Simulation summary

When A15 Nb3Si [Pm-3n] (+3% biaxial strain in the (001) plane, other dimensions held) is calculated with DFT-r2SCAN, the density of states within about 0.2 eV of the Fermi energy is 1.261 states/eV per atom, the strain energy is 35.78 meV per atom and the mean in-plane stress (negative in compression) is 10.94 GPa.

We ran r2SCAN+SOC on Co4ZrTaSi4 [Cmmm] and found that its density of states within about 0.2 eV of the Fermi energy is 0.407 states/eV per atom.